{"formula": "InGaZnO4 (amorphous, quench rate = 3 K/ps)", "case": "O atom (bonded to 1 In and 2 Ga; 2.30 Å from the defect) at interstitial H (charge -1; as H on metal; nearest metals Ga at 1.7 Å, Zn at 1.9 Å, Ga at 2.4 Å, Ga at 2.6 Å and Ga at 3.2 Å)", "xc": "HSE06 on r²SCAN geometries", "remark": "such values missed their lab check; a learned potential made the glass; usually not the lowest form at this charge", "electric quadrupole coupling constant C_Q of the O-17 nucleus [MHz]": 4.63}